Computed values

We ran ωB97M-V/SMD//B3LYP-D4 with no outer waters on aqueous [Hf(C2H5O2)(OH)(H2O)6]²⁺ (dodecahedral, singlet, ligand bound by 1 alcohol O, protonated at alcohol O; ligand, in any protonation state: ethylene glycol) and found that its intrinsic atomic orbital (IAO) charge of the Hf atom is 1.72 e, its intrinsic atomic orbital charge on the ethylene glycol ligand is -0.28 e, its average H2O ligand charge (IAO) is 0.17 e, its q$_{IAO}$(OH ligand) is -0.48 e and its most positive H atomic charge (IAO) is 0.443 e.

We ran DFT (r2SCAN) on an O atom (bonded to 1 In and 2 Ga; 2.75 Å from the defect) at an O vacancy holding one H (charge +1; as H on metal; the missing O was bonded to 3 Ga; nearest metals Ga at 1.9 Å, Ga at 2.3 Å, Ga at 2.7 Å, Ga at 2.9 Å and Ga at 2.9 Å) in amorphous InGaO_x (In/Ga = 1/2) (remark: not checked against measurements; a learned potential made the glass; without the cell's charged background, about 0.2 eV higher per unit of positive charge; with the core hole its sign may differ) and found that its initial-state O 1s core-level binding energy shift relative to the O average in the defect-free film is -0.01 eV and its ΔE$_B$(O 1s, initial state) with respect to the same site in the defect-free cell is 0.16 eV.

When the reaction GeH3Cl(g) → GeH3* + Cl* (dissociative adsorption; the two halves go to facing atoms of two dimer rows) at whichever two nearby dimer atoms give the lowest path (bare Si and bare Si) on clean Si(001)-(2×1) (periodic surface cell, 2.36 nm²) is calculated with RPBE//r2SCAN+rVV10 (remark: r2SCAN+rVV10 missed its lab check on barriers; a state with two lone dangling bonds may have a lower, spin-polarized form; the saddle may be that of another motion), the surface reaction barrier from the adsorbed reactant, E$_{act}$ is 0.00 eV.

We ran r2SCAN molecular dynamics on the antimony recoil atom in Al1 Sb1 (#216) (PKA coordinated by 4 Al, 144-atom supercell, 0 K, recoil direction [0.32 -0.48 1], 26° from the direction to a bonded neighbor, impact parameter 1.2 Å with the Al atom 2.4 Å ahead, single trajectory, PKA energy 14.3 eV) and found that its distance of the primary knock-on atom (PKA) from its initial position at 7.58 fs is 0.36 Å, its distance of the primary knock-on atom (PKA) from its initial position at 10 fs is 0.47 Å, its distance of the primary knock-on atom (PKA) from its initial position at 15.01 fs is 0.69 Å, its distance of the primary knock-on atom (PKA) from its initial position at 23.33 fs is 1.02 Å, its distance of the primary knock-on atom (PKA) from its initial position at 35.27 fs is 1.41 Å and its distance of the primary knock-on atom (PKA) from its initial position at 50.4 fs is 1.83 Å.